When P4/mcc NbTe4(100) on Fd-3m C(111) is calculated with r²SCAN+rVV10 with HSE06 band edges (remark: this method failed a lab check: a barrier's change between two metals on one substrate), the electron barrier is 3.58 eV and the hole barrier is 1.72 eV.
When 3C-SiC (110) contacted by TaRu is calculated with r²SCAN with HSE06 band edges (remark: this method failed its lab check), the electron barrier is 0.98 eV and the hole barrier is 1.24 eV.